With PET-MAD-S 1.6 (machine-learned potential), we obtain for Pd$_8$PI in P$\bar{4}$, #81 (uniaxially strained by -1% along [110]) a strain energy of 0.611 meV/atom and a uniaxial tensile stress (negative in compression) of -1.179 GPa.

With optB88-vdW, we obtain for ScNbS$_4$ in P$\bar{6}$m2, #187 a DOS within ~0.2 eV of E$_F$ of 0.633 states/eV per atom.

With revTPSS, we obtain for TaHf$_2$N$_3$ in Cm, #8 a DOS within ~0.2 eV of E$_F$ of 0.497 states/eV per atom.

With RPBE, we obtain for MoSn$_3$S$_8$ in R$\bar{3}$m, #166 (-1.2% isotropic strain within the (11$\bar{2}$0) plane) (remark: doubtful: the run may have ended in a false, metastable or unconverged electronic or spin state) a magnetic moment of 0.00 μB per atom.

With r²SCAN, we obtain for KScTi$_2$O$_6$ in Amm2, #38 an electron effective mass m* of 2.12 mₑ.

Calculations on Sn3Ge5 in Cm (+2.25% shear strain between [010] and [100]) with GGA-PBE yield a DOS within ~0.2 eV of E$_F$ of 0.176 states/eV per atom, a strain energy of 0.984 meV/atom and a tangential stress of 0.497 GPa.

With r²SCAN, we obtain for Hf$_3$Zr$_5$N$_8$ in P$\bar{6}$m2, #187 (P$\bar{6}$m2 ordering, 38% unlike pairs) a DOS within ~0.4 eV of E$_F$ of 0.243 states/eV per atom and a total-energy difference E − E(ordered P3m1) of -0.781 meV/atom.

With GGA-PBE, we obtain for Au$_8$O$_3$S in P$\bar{4}$2m, #111 an electron effective mass m* of 0.61 mₑ.

With GGA-PBE, we obtain for FeSi in P63/mmc (started as NiAs type) (remark: doubtful) an atomic volume of 11.6 A^3/atom.

With LDA, we obtain for Si2CGe in P3m1 (+1% biaxial strain in the (0001) plane) a DOS within ~0.4 eV of E$_F$ of 0.169 states/eV per atom.

With GFN1-xTB (tight binding), we obtain for titanium(IV) oxide in P3$_1$21, #152 (uniaxially strained by +0.5% along [0001]) an electron effective mass m* of 2.04 mₑ. In the lab, unstrained TiO2 (anatase, I41/amd) shows an electron mass of 1 m_e (single crystal).

With GGA-PBEsol, we obtain for TiTaN2 in P-6m2 (at 2 GPa) an atomic volume of 9.8 A^3/atom.

Calculations on CsCl-type TaW with EAM (force field) yield a Θ$_D$ (elastic) of 311.0 K.

With MACE-MPA-0 (machine-learned potential), we obtain for NbWCo$_4$ in F$\bar{4}$3m, #216 (remark: without LO-TO splitting) a highest-frequency Γ mode without LO–TO splitting of 325 cm⁻¹.

Calculations on lead zirconate titanate 50/50 in P4/mmm, #123 (under 6 GPa pressure) with GGA-PBE yield a lattice parameter along the a axis of 4.053 Å, a c lattice constant of 8.024 Å, a theoretical density of 8.181 g/cm^3, a mean NN distance of 2.141 Å, a minimum first-shell distance around Pb of 2.778 Å and a d$_{max}$ from Pb to its first coordination shell of 2.927 Å.

With PBE+D3(BJ), we obtain for TiVS$_4$ in P$\bar{3}$m1, #164 (same cell size and shape as HfVS$_4$) a magnetic moment of 0.17 μB per atom.